{"formula": "C3 In2 N6", "sg": "R-3c, rhombohedral", "case": "holes", "xc": "r2SCAN + spin-orbit coupling", "Seebeck coefficient at 600 K (doping 1e+18 per cm³) [μV/K]": 782, "Seebeck coefficient at 600 K (doping 1e+19 per cm³) [μV/K]": 584, "Seebeck coefficient at 600 K (doping 1e+20 per cm³) [μV/K]": 385, "Seebeck coefficient at 600 K (doping 1e+21 per cm³) [μV/K]": 188}
{"formula": "B1 Li3 O8 P2", "sg": "P-1, triclinic", "xc": "r²SCAN", "static dielectric constant": 6.5}